{"compound": "orthorhombic SnCdZnO3 (tin cadmium zinc oxide)", "space_group": "Imm2, orthorhombic", "method": "MACE-MPA-0 (machine-learned potential)", "average volume per atom [Å³/atom]": 16.0}
{"compound": "rhombohedral Hf3Si3N8", "space_group": "R-3m, rhombohedral", "method": "MACE-MPA-0 (machine-learned potential)", "average volume per atom [Å³/atom]": 11.0}